Calculated properties

(010)-oriented MnFeB2 surface (space group Amm2), thickness t = 5.8 Å by HISS (remark: doubtful) → workfunction 4.05 eV
InSb, (110) slab, roughly 8 Å in thickness, outermost Sb sites occupied by P by hybrid DFT (HSE06) (remark: doubtful: this k-mesh is coarse for a metal) → workfunction 5.00 eV
(100)-oriented YFe4Si2 surface (space group P42/mnm), thickness t = 7.0 Å by DFT-PBEsol → workfunction 4.72 eV
Hf2MoPd (space group Fm-3m), (110) surface, 11.5 Å film by r²SCAN+D3(BJ)+SOC → workfunction 4.30 eV